Computed values

## Rb2PdH6 (Fm-3m, no. 225), Sr replacing Rb, on 1 of 8 sublattice sites
DSH results
remark: doubtful: the result may have an error that comes from the set-up or the analysis
theoretical widest gap near the Fermi level: 4.801 eV

## Rb5CuSb2 (R-3m, no. 166), Eu replacing Rb (next to 8 Rb and 6 Sb), on 1 of 20 sublattice sites
LC-ωPBE results
remark: doubtful
theoretical widest gap near the Fermi level: 4.335 eV
theoretical gap between filled and empty levels: 4.335 eV

## La2YLuO6 (R3), neutral Lu-on-La antisite (site 2 of 2), 30-atom cell
DFT-r2SCAN results
theoretical widest gap near the Fermi level: 4.395 eV
theoretical gap between filled and empty levels: 4.395 eV

## tetragonal strontium hafnate (I4/mcm, no. 140), Pt replacing Hf, 12.5% Pt doping
DFT-PBEsol results
theoretical widest gap near the Fermi level: 2.134 eV
theoretical gap between filled and empty levels: 2.134 eV
experiment: undoped SrHfO3 (cubic perovskite, Pm-3m): band gap = 6.1 eV